DFT results

Within r2SCAN, KScO2 (R-3m) is found to have a field gradient Vzz (K) of -6.29 ×10²¹ V/m², a field gradient's asymmetry (K) of 0.00, a quadrupole coupling size (K) of 9.17 MHz, a highest NQR line (K) of 4.58 MHz, a field gradient Vzz (Sc) of 3.08 ×10²¹ V/m² and a field gradient's asymmetry (Sc) of 0.00.

Within r2SCAN, ordered Zr0.25Ti0.75Zn (P4/mmm) is found to have an electrons per atom (filled shells, Zr 4d) of 3.7, a band centre from the Fermi level (filled shells, Zr 4d) of -1.84 eV, an electrons per atom (filled shells, Ti 3d) of 3.2, a band centre from the Fermi level (filled shells, Ti 3d) of -1.38 eV, an electrons per atom (filled shells, Zn 3d) of 9.9 and a band centre from the Fermi level (filled shells, Zn 3d) of -7.33 eV.

Within r2SCAN, PuRh3 (Pm-3m) is found to have an interband ε2 (0.5 eV) of 52, an interband ε2 (0.75 eV) of 47, an interband ε2 (1 eV) of 42, an interband ε2 (1.25 eV) of 31, an interband ε2 (1.5 eV) of 32 and an interband ε2 (2 eV) of 29.

Within r2SCAN, Hf3Rh2Ga3 (P-62m) is found to have a resistivity times mean free path along worst axis of 23.2 ×10⁻¹⁶ Ω m².

Within r2SCAN, NbNi4Ag (F-43m) is found to have a mean Bader charge (Nb) of 1.38 e, a mean Bader charge (Ni) of -0.29 e and a mean Bader charge (Ag) of -0.23 e.

Within r2SCAN, Y5Al2 (Ibam) is found to have a volume of 28.1 Å³/atom.

Within r²SCAN+rVV10, CaPdBi2 (P4/nmm) is found to have a mean Bader charge (Ca) of 1.38 e, a mean Bader charge (Pd) of -0.68 e and a mean Bader charge (Bi) of -0.35 e.

Y8P3SeS4 (R-3m) was studied in r2SCAN, where its electrons per atom (filled shells, Y 4d) equals 2.1, its electrons per atom (filled shells, P 3p) equals 3.9, its band centre from the Fermi level (filled shells, P 3p) equals -3.45 eV, its electrons per atom (filled shells, Se 4p) equals 4.6, its band centre from the Fermi level (filled shells, Se 4p) equals -5.02 eV and its electrons per atom (filled shells, S 3p) equals 4.7.

K2NaCu2Br6 (C2/m) was studied in r²SCAN+U+rVV10, where its volume equals 30.1 Å³/atom.

Within r2SCAN, Mn3Ru4Ga (Pmmm) is found to have a resistivity times mean free path along worst axis of 17.8 ×10⁻¹⁶ Ω m² and a spin polarisation of current of 31 %.

Within r2SCAN, Ti7NiC5 (Cmcm) is found to have a colour CIELAB (L*) of 75, a colour CIELAB (a*) of 0.00, a colour CIELAB (b*) of 2 and a colour CIELAB (C*) of 2.

Within r2SCAN, ErSnGe (Cmcm) is found to have an electrons per atom (filled shells, Er 5d) of 2.2, a band centre from the Fermi level (filled shells, Er 5d) of -2.39 eV, an electrons per atom (filled shells, Sn 5s) of 1.4, a band centre from the Fermi level (filled shells, Sn 5s) of -7.28 eV, an electrons per atom (filled shells, Sn 5p) of 2.6 and a band centre from the Fermi level (filled shells, Sn 5p) of -2.87 eV.

ordered Hg0.5Cd0.5Br2 (P-4m2) was studied in r²SCAN+rVV10, where its volume equals 32.5 Å³/atom.

Within r²SCAN+rVV10, MgHgUI6 (P312) is found to have an energy above hull of 114 meV/atom, a cohesive energy of 2.84 eV/atom, a density of 4.96 g/cm³ and a formation energy with spin-orbit coupling of -0.896 eV/atom.

Within r2SCAN, elpasolite Rb2KGaF6 (Fm-3m) is found to have an electrons per atom (filled shells, Rb 4p) of 6.0, a band centre from the valence band top (filled shells, Rb 4p) of -7.02 eV, an electrons per atom (filled shells, K 3p) of 6.0, a band centre from the valence band top (filled shells, K 3p) of -9.03 eV, an electrons per atom (filled shells, Ga 4s) of 0.4 and a band centre from the valence band top (filled shells, Ga 4s) of -4.15 eV.

BaNd2MnS5 (I4/mcm) was studied in r²SCAN shifted to the HSE06 gap, where its refractive index at long wavelengths equals 2.56, its electronic permittivity equals 6.53, its refractive index at 589 nm equals 2.78, its birefringence at long wavelengths equals 0.026, its birefringence at 589 nm equals 0.042 and its onset of direct absorption at 1 per μm equals 2.43 eV.

Within r²SCAN+U, GaCrSbO6 (P42nm) is found to have a net moment of 0.00 μB/atom.

Within HSE06, ordered Mg0.5Zn0.5Mn2S4 (C2/m) is found to have a theoretical band gap of 0.36 eV.

SrLa2Co3O9 (P-1) was studied in r²SCAN+U, where its plasma frequency equals 2.78 eV, its rms Fermi velocity equals 6.85 ×10⁵ m/s, its resistivity times mean free path equals 47.6 ×10⁻¹⁶ Ω m², its lowest plasma frequency equals 2.61 eV, its highest plasma frequency equals 2.87 eV and its resistivity times mean free path along best axis equals 44.5 ×10⁻¹⁶ Ω m².

Within r²SCAN+SOC, KSnPS4 (P21/c) is found to have a valence spin splitting of 0.00 meV, a valence spin splitting coefficient α of 0.00 eV Å, a conduction spin splitting of 0.00 meV and a conduction spin splitting coefficient α of 0.00 eV Å.

Within r2SCAN, Ag2InAsS4 (P1) is found to have an electron density of states mass of 1.3 m_e, an effective density of conduction states at 300 K of 3.7e+19 per cm³, a distance to the next conduction band of 0.64 eV, a hole mass of 1.0 m_e, a hole density of states mass of 2.0 m_e and an effective density of valence states at 300 K of 7.2e+19 per cm³.

Within r²SCAN+rVV10, Cs3GaS3 (C2/m) is found to have an energy of formation of -1.36 eV/atom.

Ca3Au6Zn5 (Pmmn) was studied in r2SCAN, where its mean Bader basin volume (Ca) equals 13.6 Å³, its mean Bader basin volume (Au) equals 25.6 Å³ and its mean Bader basin volume (Zn) equals 15.3 Å³.

Within r2SCAN, Sc5Ga6Al (Immm) is found to have an electrons per atom (filled shells, Sc 3d) of 1.9, a band centre from the Fermi level (filled shells, Sc 3d) of -1.80 eV, an electrons per atom (filled shells, Ga 4s) of 1.2, a band centre from the Fermi level (filled shells, Ga 4s) of -6.42 eV, an electrons per atom (filled shells, Ga 4p) of 2.3 and a band centre from the Fermi level (filled shells, Ga 4p) of -2.75 eV.